Q: What does PBEsol + Landauer transport give for the Σ61 (650)[001] symmetric tilt grain boundary in fcc Ir (remark: the same calculation in r2SCAN missed its lab check)?
A: The RA product is 0.245 fΩ m², the average reflection probability R is 33.3 % and the ballistic Landauer conductance per unit area is 1.359 ×10¹⁵ S/m².

Q: What does r2SCAN + Landauer transport give for the Si-terminated fluorite CoSi2(111) / 8.2 N atoms per nm² / Si-terminated fluorite CoSi2(111) junction (listed from the bottom up, close-packed rows parallel, the two leads twinned) (remark: this method missed its lab check on sharp joins of pure metals; an idealized interface; may not be converged; a lower structure may exist)?
A: The RA product is 6.92 fΩ m², the average reflection probability R is 85.1 % and the ballistic Landauer conductance per unit area is 0.1230 ×10¹⁵ S/m².

Q: What does r2SCAN + Landauer transport give for the (10-12) twin boundary in WC-type WC (remark: this method missed its lab check on pure metals' clean boundaries)?
A: The RA product is 4.21 fΩ m², the average reflection probability R is 52.0 % and the ballistic Landauer conductance per unit area is 0.1233 ×10¹⁵ S/m².

Task: estimate the PBEsol + SOC + Landauer transport result for the Σ3 [1-10] (11-1)/(-1-15) asymmetrical tilt grain boundary in bcc tungsten (remark: the same calculation in r2SCAN missed its lab check).
Answer: RA product 1.35 fΩ m², average reflection probability R for electrons incident from the (11-1) grain 51.3 %, average reflection probability R for electrons incident from the (-1-15) grain 52.5 % and ballistic Landauer conductance per unit area 0.3857 ×10¹⁵ S/m²

Q: What does r2SCAN + Landauer transport give for the asymmetric 54.0° grain boundary (-2 -11 8)/(-4 -1 2) (Σ63) in L12 Al3Sc (remark: this method missed its lab check on pure metals' clean boundaries)?
A: The RA product is 1.92 fΩ m², the average reflection probability R for electrons incident from the (-2 -11 8) grain is 51.8 %, the average reflection probability R for electrons incident from the (-4 -1 2) grain is 52.5 % and the ballistic Landauer conductance per unit area is 0.2710 ×10¹⁵ S/m².

Task: estimate the LAK + Landauer transport result for the Si-terminated fluorite CoSi2(111) / one sheet of graphene / Si-terminated fluorite CoSi2(111) junction (listed from the bottom up, matched at 3:7:3 surface cells, each crystal's close-packed rows turned from the last one's by 11° then 11°, the two leads aligned, taking the sheet's zigzag rows) (remark: the same calculation in r2SCAN missed its lab check on sharp joins of pure metals; an idealized interface).
Answer: RA product 30.8 fΩ m², average reflection probability R 96.2 % and ballistic Landauer conductance per unit area 0.03121 ×10¹⁵ S/m²

Task: estimate the r2SCAN + Landauer transport result for the MnP-type NiSi(010) / hcp Ti(0001) junction (stacking from bottom to top, 1:4 coincidence cell, strain ≤ 2.7%, close-packed rows rotated by 13° from one crystal to the next) (remark: this method missed its lab check on sharp joins of pure metals; an idealized interface; a lower structure may exist).
Answer: RA product 6.04 fΩ m², mode-averaged reflection probability of electrons injected from the bottom NiSi electrode 77.8 %, average electron reflection coefficient, incident from the top Ti 81.0 % and ballistic Landauer conductance per unit area 0.1315 ×10¹⁵ S/m²

Q: What does LAK + Landauer transport give for the C54 TiSi2(001) / 7 atomic planes of Ta-terminated rock-salt TaN(111) / C54 TiSi2(001) junction (listed from the bottom up, matched at 3:7:3 surface cells, strained by up to 0.4%, each crystal's close-packed rows turned from the last one's by 18° then 18°, with a the shortest axis and c the longest) (remark: the same calculation in r2SCAN missed its lab check on sharp joins of pure metals; an idealized interface; a lower structure may exist)?
A: The RA product is 3.99 fΩ m², the average reflection probability R is 68.4 % and the ballistic Landauer conductance per unit area is 0.1717 ×10¹⁵ S/m².

Task: estimate the PBEsol + Landauer transport result for the Σ53 (6-41)[11-2] symmetric tilt grain boundary in bcc Mo (remark: the same calculation in r2SCAN missed its lab check).
Answer: RA product 0.763 fΩ m², average reflection probability R 48.4 % and ballistic Landauer conductance per unit area 0.6349 ×10¹⁵ S/m²

Task: estimate the LAK + Landauer transport result for the Σ3 (55-1)/(117)[1-10] asymmetric tilt grain boundary in rock-salt HfN (remark: the same calculation in r2SCAN missed its lab check on pure metals' clean boundaries).
Answer: RA product 1.96 fΩ m², average reflection probability R for electrons incident from the (55-1) grain 69.5 %, average reflection probability R for electrons incident from the (117) grain 67.6 % and ballistic Landauer conductance per unit area 0.3500 ×10¹⁵ S/m²

Q: What does PBEsol + Landauer transport give for the rock-salt TiC(001) / bcc W(110) junction (stacking from bottom to top, 5:7 coincidence cell, strain ≤ 1.8%, close-packed rows rotated by 9° from one crystal to the next) (remark: the same calculation in r2SCAN missed its lab check on sharp joins of pure metals; an idealized interface)?
A: The RA product is 7.17 fΩ m², the mode-averaged reflection probability of electrons injected from the bottom TiC electrode is 63.9 %, the average electron reflection coefficient, incident from the top W is 88.4 % and the ballistic Landauer conductance per unit area is 0.1061 ×10¹⁵ S/m².

Q: What does PBEsol + Landauer transport give for the fcc Au(111) / bcc Mo(110) junction (bottom-up, matched 14:15 in-plane cells, ≤ 1% lattice strain, aligned close-packed directions) (remark: the same calculation in r2SCAN missed its lab check; an idealized interface)?
A: The RA product is 1.81 fΩ m², the mean reflection coefficient for electrons arriving from the bottom Au layer is 57.9 %, the average electron reflection coefficient, incident from the top Mo is 70.6 % and the ballistic Landauer conductance per unit area is 0.3556 ×10¹⁵ S/m².

Q: What does PBEsol + Landauer transport give for the symmetric [001] tilt boundary Σ5(310) in fcc Rh (remark: the same calculation in r2SCAN missed its lab check)?
A: The RA product is 0.545 fΩ m², the average reflection probability R is 56.1 % and the ballistic Landauer conductance per unit area is 1.031 ×10¹⁵ S/m².

Q: What does r2SCAN + Landauer transport give for the Σ3 (111)[1-10] symmetric tilt grain boundary in rock-salt TaC (remark: this method missed its lab check on pure metals' clean boundaries; may not be converged)?
A: The RA product is 0.813 fΩ m², the average reflection probability R is 48.1 % and the ballistic Landauer conductance per unit area is 0.5920 ×10¹⁵ S/m².

Task: estimate the PBEsol + Landauer transport result for the bcc Mo(110) / MnP-type PdSi(010) junction (stacking from bottom to top, 15:3 coincidence cell, strain ≤ 2.6%, close-packed rows rotated by 2° from one crystal to the next) (remark: the same calculation in r2SCAN missed its lab check on sharp joins of pure metals; an idealized interface; may not be converged).
Answer: RA product 2.43 fΩ m², mean reflection coefficient for electrons arriving from the bottom Mo layer 78.6 %, mean interface reflection probability for electrons from the upper PdSi 48.4 % and ballistic Landauer conductance per unit area 0.2611 ×10¹⁵ S/m²

Q: What does LAK + Landauer transport give for an asymmetric grain boundary in MnP-type RhSi with boundary planes (1 -3 -1) and (-4 2 -1) and a misorientation angle of 78° (remark: the same calculation in r2SCAN missed its lab check on pure metals' clean boundaries; a lower structure may exist)?
A: The RA product is 5.43 fΩ m², the average reflection probability R for electrons incident from the (1 -3 -1) grain is 70.5 %, the average reflection probability R for electrons incident from the (-4 2 -1) grain is 56.7 % and the ballistic Landauer conductance per unit area is 0.1170 ×10¹⁵ S/m².

Q: What does r2SCAN + Landauer transport give for the Al-terminated θ-CuAl2(110) / about 5 Å of melt-quenched TaN / Al-terminated θ-CuAl2(110) junction (lowest-energy structure of 3 small-cell samples, stack written from bottom to top, close-packed directions parallel) (remark: this method missed its lab check on sharp joins of pure metals; a learned potential made the glass; the film has reacted with the leads)?
A: The RA product is 3.19 fΩ m², the average reflection probability R is 73.9 % and the ballistic Landauer conductance per unit area is 0.2317 ×10¹⁵ S/m².

Task: estimate the PBEsol + Landauer transport result for the (110)-oriented θ-CuAl2 (Al-terminated)–N–θ-CuAl2 (Al2-terminated) sandwich with 8.2 interlayer atoms per nm² (stacking from bottom to top, close-packed rows parallel) (remark: the same calculation in r2SCAN missed its lab check on sharp joins of pure metals; an idealized interface; a lower structure may exist).
Answer: RA product 2.45 fΩ m², average reflection probability R 69.3 % and ballistic Landauer conductance per unit area 0.2832 ×10¹⁵ S/m²

Q: What does PBEsol + Landauer transport give for the asymmetric (-1 1 -10)/(1 0 1) grain boundary with a misorientation of 56° in C11b MoSi2 (remark: the same calculation in r2SCAN missed its lab check on pure metals' clean boundaries; a form of nearly equal energy has another resistance; sensitive to the cell, as the crystal has few channels)?
A: The RA product is 18.2 fΩ m², the average reflection probability R for electrons incident from the (-1 1 -10) grain is 73.6 %, the average reflection probability R for electrons incident from the (1 0 1) grain is 71.4 % and the ballistic Landauer conductance per unit area is 0.03985 ×10¹⁵ S/m².

Task: estimate the PBEsol + Landauer transport result for the asymmetric 46.4° grain boundary (12 -11 5)/(16 -3 -5) (Σ29) in CsCl-type RhAl (remark: the same calculation in r2SCAN missed its lab check on pure metals' clean boundaries; a form of nearly equal energy has another resistance).
Answer: RA product 4.37 fΩ m², average reflection probability R for electrons incident from the (12 -11 5) grain 65.0 %, average reflection probability R for electrons incident from the (16 -3 -5) grain 67.0 % and ballistic Landauer conductance per unit area 0.1512 ×10¹⁵ S/m²

Q: What does r2SCAN + Landauer transport give for the fcc Ir(111) / 2 atomic planes of bcc W(110) / fcc Ir(111) junction (listed from the bottom up, matched at 15:14:15 surface cells, strained by up to 1.8%, each crystal's close-packed rows turned from the last one's by 11° then 11°, the two leads twinned) (remark: this method missed its lab check on sharp joins of pure metals; an idealized interface)?
A: The RA product is 1.46 fΩ m², the average reflection probability R is 73.3 % and the ballistic Landauer conductance per unit area is 0.5027 ×10¹⁵ S/m².

Task: estimate the PBEsol + Landauer transport result for the fcc Cu(111) / 3 atomic planes of Ta-terminated rock-salt TaN(111) / hcp Ru(0001) junction (layers named in order from the bottom, domain matching 13:9:12 in surface cells, strain within 1.4%, close-packed rows offset in azimuth by 14° then 30° relative to the preceding layer) (remark: the same calculation in r2SCAN missed its lab check on sharp joins of pure metals; an idealized interface).
Answer: RA product 1.22 fΩ m², mean reflection coefficient for electrons arriving from the bottom Cu layer 54.0 %, average electron reflection coefficient, incident from the top Ru 70.3 % and ballistic Landauer conductance per unit area 0.5102 ×10¹⁵ S/m²

Task: estimate the LAK + Landauer transport result for the hcp Os(0001)/fcc Cu(111) interface (stacking from bottom to top, 13:16 coincidence cell, strain ≤ 1.2%, close-packed rows rotated by 14° from one crystal to the next) (remark: the same calculation in r2SCAN missed its lab check; an idealized interface).
Answer: RA product 1.51 fΩ m², mean reflection coefficient for electrons arriving from the bottom Os layer 69.0 %, average electron reflection coefficient, incident from the top Cu 61.2 % and ballistic Landauer conductance per unit area 0.4315 ×10¹⁵ S/m²

Task: estimate the LAK + Landauer transport result for the hcp Os(0001)/fcc Ir(111) interface (layers bottom-up, max. strain 0.4%, close-packed directions parallel) (remark: the same calculation in r2SCAN missed its lab check; an idealized interface).
Answer: RA product 0.359 fΩ m², mean reflection coefficient for electrons arriving from the bottom Os layer 28.0 %, average electron reflection coefficient, incident from the top Ir 44.5 % and ballistic Landauer conductance per unit area 1.010 ×10¹⁵ S/m²

Q: What does r2SCAN + Landauer transport give for the (212) twin boundary of C11b-structured WSi2 (remark: this method missed its lab check on pure metals' clean boundaries; sensitive to the cell, as the crystal has few channels; may not be converged)?
A: The RA product is 15.3 fΩ m², the average reflection probability R is 68.7 % and the ballistic Landauer conductance per unit area is 0.04498 ×10¹⁵ S/m².

Q: What does LAK + Landauer transport give for the hcp Ru(0001) / about 10 Å of melt-quenched Ta2N / hcp Ru(0001) junction (lowest-energy structure of 3 small-cell samples, stack written from bottom to top, close-packed directions parallel) (remark: the same calculation in r2SCAN missed its lab check on sharp joins of pure metals; a learned potential made the glass; the film is partly ordered)?
A: The RA product is 3.48 fΩ m², the average reflection probability R is 85.5 % and the ballistic Landauer conductance per unit area is 0.2456 ×10¹⁵ S/m².

Q: What does PBEsol + Landauer transport give for the Σ3 asymmetric tilt grain boundary in face-centred cubic silver that joins an (441) plane to an (225) plane about the [1-10] tilt axis (remark: the same calculation in r2SCAN missed its lab check)?
A: The RA product is 0.0945 fΩ m², the average reflection probability R for electrons incident from the (441) grain is 9.22 %, the average reflection probability R for electrons incident from the (225) grain is 6.18 % and the ballistic Landauer conductance per unit area is 0.8142 ×10¹⁵ S/m².

Task: estimate the LAK + Landauer transport result for the Σ65 (740)[001] symmetric tilt grain boundary in fcc Al (remark: the same calculation in r2SCAN missed its lab check).
Answer: RA product 0.413 fΩ m², average reflection probability R 36.1 % and ballistic Landauer conductance per unit area 0.8745 ×10¹⁵ S/m²

Q: What does r2SCAN + Landauer transport give for hcp Ru(0001) / 3.5 F atoms nm⁻² / hcp Ru(0001) (stacking from bottom to top, close-packed rows parallel) (remark: this method missed its lab check on sharp joins of pure metals; an idealized interface)?
A: The RA product is 0.219 fΩ m², the average reflection probability R is 27.1 % and the ballistic Landauer conductance per unit area is 1.237 ×10¹⁵ S/m².

Task: estimate the r2SCAN + Landauer transport result for the 55.9° [110] asymmetric tilt grain boundary (-1 1 11)/(-7 7 5) in fcc Cu (remark: this method missed its lab check; a lower structure may exist; a form of nearly equal energy has another resistance).
Answer: RA product 0.135 fΩ m², average reflection probability R 13.2 % and ballistic Landauer conductance per unit area 0.9712 ×10¹⁵ S/m²

Task: estimate the PBEsol + Landauer transport result for the (110) twin boundary in MnP-type NiSi (remark: the same calculation in r2SCAN missed its lab check on pure metals' clean boundaries).
Answer: RA product 1.15 fΩ m², average reflection probability R 41.4 % and ballistic Landauer conductance per unit area 0.3612 ×10¹⁵ S/m²

Task: estimate the LAK + Landauer transport result for the hcp Ru(0001) / Pd3Si-terminated Fe2P-type Pd2Si(0001) junction (stacking from bottom to top, 16:3 coincidence cell, strain ≤ 1.8%, close-packed rows rotated by 21° from one crystal to the next) (remark: the same calculation in r2SCAN missed its lab check on sharp joins of pure metals; an idealized interface; may not be converged).
Answer: RA product 2.36 fΩ m², mean reflection coefficient for electrons arriving from the bottom Ru layer 83.7 %, mean interface reflection probability for electrons from the upper Pd2Si 44.5 % and ballistic Landauer conductance per unit area 0.2712 ×10¹⁵ S/m²